Calculated properties

Formula; System; Method; Remark; Energy of the highest filled state with respect to the polar Pca2_1 phase's, with the anions as the alignment reference [eV]; E_CBM − E_CBM(polar Pca21 phase), aligned at the anions [eV]
antipolar orthorhombic (Pbca) ZrO2 with Sc on 6.25% of the cation sites and Ta on 6.25% of the cation sites; stress-free, one quasi-random Zr28Sc2Ta2O64 cell; HSE06 on r2SCAN+rVV10 geometries; not checked against measurements; -0.13; -0.16
ZrO2 + 3.12 at.% Gd + 3.12 at.% Nb (cation basis), orthorhombic Pbca, antipolar; fully relaxed, single Zr30GdNbO64 SQS; HSE06 on r2SCAN+rVV10 geometries; "not checked against measurements; 4f levels left out"; -0.13; -0.05
antipolar orthorhombic (Pbca) HfO2 with V on 12.5% of the cation sites and compensating vacancies on 3.12% of the cation sites; stress-free, one quasi-random Hf27V4O64 cell; HSE06 on r2SCAN+rVV10 geometries; not checked against measurements; 0.07; -0.42
tetragonal (P42/nmc) ZrO2 with Nd on 6.25% of the cation sites and compensating vacancies on 1.56% of the O sites; stress-free, one quasi-random Zr30Nd2O63 cell; HSE06 on r2SCAN+rVV10 geometries; "not checked against measurements; 4f levels left out"; -0.09; 0.66
antipolar orthorhombic (Pbca) ZrO2 with Ce on 25% of the cation sites; stress-free, one quasi-random Zr24Ce8O64 cell; HSE06 on r2SCAN+rVV10 geometries; "not checked against measurements; the polar phase is strongly distorted"; -0.09; -0.01
La/Ce co-doped Hf0.5Zr0.5O2 (12.5/6.25 cat.%, antipolar o-phase, Pbca) with 3.12% of its O sites vacant for charge balance; fully relaxed, single Hf13Zr13La4Ce2O62 SQS; HSE06 on r2SCAN+rVV10 geometries; "not checked against measurements; the polar phase is strongly distorted; the antipolar phase is strongly distorted"; -0.10; 0.02
gallium and niobium co-doped o-HfO2 (Pbcn), dopant contents 12.5% Ga and 12.5% Nb of cation sites; fully relaxed, single Hf24Ga4Nb4O64 SQS; HSE06 on r2SCAN+rVV10 geometries; not checked against measurements; -0.30; -0.01
t-ZrO2 (space group P42/nmc) co-doped with 12.5% Al and 6.25% Ge on cation sites plus 3.12% compensating V_O per O site; fully relaxed, single Zr26Al4Ge2O62 SQS; HSE06 on r2SCAN+rVV10 geometries; "not checked against measurements; the polar phase is strongly distorted; the tetragonal cell is distorted, and is tetragonal only on average"; 0.00; 0.09
(Ta, N)-codoped HfO2 in the antipolar Pbca structure (6.25% cation and 3.12% anion substitution, respectively); fully relaxed, single Hf30Ta2O62N2 SQS; HSE06 on r2SCAN+rVV10 geometries; not checked against measurements; -0.12; -0.10
tetragonal (P42/nmc) HfO2 doped with 6.25 at.% Ce (cation basis); fully relaxed, single Hf30Ce2O64 SQS; HSE06 on r2SCAN+rVV10 geometries; not checked against measurements; -0.19; 0.05
Hf0.5Zr0.5O2 in the tetragonal P42/nmc phase with 6.25% calcium and 6.25% tungsten substitution on the cation sublattice; fully relaxed, single Hf14Zr14Ca2W2O64 SQS; HSE06 on r2SCAN+rVV10 geometries; "not checked against measurements; the tetragonal cell is distorted, and is tetragonal only on average"; -0.09; 0.22
Hf0.5Zr0.5O2 + 12.5 at.% Sc + 12.5 at.% Nb (cation basis), orthorhombic Pbca, antipolar; fully relaxed, single Hf12Zr12Sc4Nb4O64 SQS; HSE06 on r2SCAN+rVV10 geometries; not checked against measurements; -0.09; -0.10